DFT results

## Ti3Al4 (I4/mmm)
AM05 results
atomic volume: 15.9 Å^3/atom